Calculations on tetragonal Ba2Pd4InGa3 [P-4m2] with r²SCAN yield a volume of 22.0 Å³ per atom.

Calculations on CsCu3Zn2V2O10Cl [C2] with r2SCAN+U yield a volume of 15.6 Å³ per atom.